{"compound": "gas-phase reaction Ru(C6H6) + Si(OH)4 → RuH(OSi(OH)3)(C6H6)", "system": "second reactant: a molecular model of a silanol, in a model with no Si-H; surface modeled: silica", "method": "ωB97X-D3(BJ) (ωB97X-V for some structures)", "remark": "another of the model's groups binds in the highest saddle, which may lie too low", "standard entropy of activation at 298 K (p° = 1 bar) on the triplet surface with respect to infinitely separated reactants [J/(mol K)]": -150.6, "ΔZPVE from separated reactants to the transition state on the triplet PES [kJ mol⁻¹]": -7.9}
{"compound": "gas-phase addition reaction of WOCl₄ with SiH₄ giving W(SiH₃)(OH)Cl₄", "method": "ωB97X-D3(BJ)", "entropy of the singlet transition state relative to the separated reactants at 298 K and 1 bar [J/(mol K)]": -141.5, "vibrational zero-point component of Δ‡H on the singlet PES referenced to the separated reactants [kJ mol⁻¹]": 0.6}
{"compound": "gas-phase ligand-exchange pathway from Ni(tmeda)Cl₂ + Si₂H₆ to NiH(tmeda)Cl + SiH₃SiH₂Cl", "system": "tmeda: tetramethylethylenediamine", "method": "ωB97X-D3(BJ)", "standard entropy of activation at 298 K (p° = 1 bar) on the triplet surface with respect to infinitely separated reactants [J/(mol K)]": -179.8, "ΔZPVE from separated reactants to the transition state on the triplet PES [kJ mol⁻¹]": 5.4}
{"compound": "gas-phase reaction MoO2Br2 + Si(OCH3)(OSiH3)3 → MoO2(OSi(OSiH3)3)Br + CH3Br", "system": "second reactant: a molecular model of a methoxy group; surface modeled: silica", "method": "ωB97X-D3(BJ)", "entropy of the singlet transition state relative to the separated reactants at 298 K and 1 bar [J/(mol K)]": -229.1, "vibrational zero-point component of Δ‡H on the singlet PES referenced to the separated reactants [kJ mol⁻¹]": -0.7}
{"compound": "homogeneous gas reaction MoF₆ + SiCl₂ → Mo(SiCl₂F)F₅ (bond insertion)", "method": "ωB97X-D3(BJ)", "entropy of the singlet transition state relative to the separated reactants at 298 K and 1 bar [J/(mol K)]": -145.9, "vibrational zero-point component of Δ‡H on the singlet PES referenced to the separated reactants [kJ mol⁻¹]": 3.1}
{"compound": "gas-phase conversion of MoO₂Br₂ to MoO₂(SiCl₃)Br via silylation by SiHCl₃ with release of HBr", "method": "ωB97X-D3(BJ)", "entropy of the singlet transition state relative to the separated reactants at 298 K and 1 bar [J/(mol K)]": -155.5, "vibrational zero-point component of Δ‡H on the singlet PES referenced to the separated reactants [kJ mol⁻¹]": -8.0}
{"compound": "gas-phase reaction Si(CH3)3(NHSi(CH3)3) + SiH3NHSiH3 → Si(CH3)3(N(SiH3)2) + Si(CH3)3(NH2)", "system": "second reactant: a molecular model of an imide bridge; surface modeled: silicon nitride", "method": "ωB97X-D3(BJ)", "entropy of the singlet transition state relative to the separated reactants at 298 K and 1 bar [J/(mol K)]": -227.2, "vibrational zero-point component of Δ‡H on the singlet PES referenced to the separated reactants [kJ mol⁻¹]": 13.1}
{"compound": "gas-phase reaction Si(CH3)2(N(CH3)2)2 + SiH(NH2)3 → SiH(CH3)2(N(CH3)2) + Si(NH2)3(N(CH3)2)", "system": "second reactant: a molecular model of a hydride on nitride; surface modeled: silicon nitride", "method": "ωB97X-D3(BJ)", "entropy of the singlet transition state relative to the separated reactants at 298 K and 1 bar [J/(mol K)]": -219.9, "vibrational zero-point component of Δ‡H on the singlet PES referenced to the separated reactants [kJ mol⁻¹]": 13.3}
{"compound": "homogeneous gas-phase Ta((CH₃)₃CN)(N(CH₃)₂)3 + CH₃OH reaction producing Ta((CH₃)₃CNH)(N(CH₃)₂)3(CH₃O)", "method": "ωB97X-D3(BJ)", "entropy of the singlet transition state relative to the separated reactants at 298 K and 1 bar [J/(mol K)]": -170.0, "vibrational zero-point component of Δ‡H on the singlet PES referenced to the separated reactants [kJ mol⁻¹]": -6.0}
{"compound": "the gas-phase insertion Si(CH3)3(N(CH3)2) + SiH2 → CH3N(CH3)Si(CH3)2SiH2CH3", "method": "ωB97X-D3(BJ)", "entropy of the singlet transition state relative to the separated reactants at 298 K and 1 bar [J/(mol K)]": -188.3, "vibrational zero-point component of Δ‡H on the singlet PES referenced to the separated reactants [kJ mol⁻¹]": 14.7}
{"compound": "gas-phase reaction Mo(MeCp)(CO)(NO) + Si(NH2)4 → MoH(NHSi(NH2)3)(MeCp)(CO)(NO)", "system": "second reactant: a molecular model of an amino group; surface modeled: silicon nitride", "method": "ωB97X-D3(BJ)", "entropy of the singlet transition state relative to the separated reactants at 298 K and 1 bar [J/(mol K)]": -171.4, "vibrational zero-point component of Δ‡H on the singlet PES referenced to the separated reactants [kJ mol⁻¹]": -10.1}
{"compound": "gas-phase addition reaction of MoOCl₄ with N₂H₄ giving Mo(NH₂NH)(OH)Cl₄", "method": "ωB97X-D3(BJ)", "entropy of the singlet transition state relative to the separated reactants at 298 K and 1 bar [J/(mol K)]": -185.0, "vibrational zero-point component of Δ‡H on the singlet PES referenced to the separated reactants [kJ mol⁻¹]": -1.7}